DFT results

1. V in Pm-3n: PBEsol bulk elastic modulus 197 GPa; vs expt.: V (bcc, Im-3m): bulk modulus 156 GPa
2. Bi3InS6 in R3m: PET-MAD-S 1.6+D3(BJ) (machine-learned potential) bulk elastic modulus 39 GPa
3. TiPt<sub>5</sub> in Cmmm: EAM (force field) bulk elastic modulus 240 GPa
4. CrMo<sub>2</sub>Co<sub>6</sub>Zn<sub>3</sub> in Cmmm: PBEsol bulk elastic modulus 225 GPa
5. NiSnGe in F-43m: PET-OMat-S (machine-learned potential) bulk elastic modulus 92 GPa
6. ScGe<sub>2</sub>NbO<sub>8</sub> in I-4m2: PBEsol bulk elastic modulus 206 GPa
7. HfZn<sub>3</sub> in Pm-3m: SOGGA bulk elastic modulus 119 GPa
8. cubic Sr3AuN in Pm-3m: optB88-vdW bulk elastic modulus 46 GPa
9. Ga<sub>3</sub>BP<sub>4</sub> in P-4m2: GFN1-xTB (tight binding) bulk elastic modulus 84 GPa
10. Ca<sub>2</sub>Ir<sub>2</sub>GaSi in P4mm: PET-MAD-S 1.6 (machine-learned potential) bulk elastic modulus 59 GPa
11. Sc<sub>2</sub>B<sub>3</sub>C in Imm2: PET-OMAD-S (machine-learned potential) bulk elastic modulus 200 GPa
12. Sr2P2O7 in C2/m: PBEsol bulk elastic modulus 81 GPa
13. Rb2Sn2PSb in P3m1: PBEsol bulk elastic modulus 26 GPa
14. Pb<sub>3</sub>P<sub>4</sub> in P-43m: LDA bulk elastic modulus 37 GPa
15. orthorhombic BaSrZnP2 in Cmc21: PET-OMat-S (machine-learned potential) bulk elastic modulus 35 GPa
16. Cd<sub>3</sub>HgZn<sub>2</sub>Te<sub>6</sub> in Cm: Stillinger-Weber (force field) bulk elastic modulus 46 GPa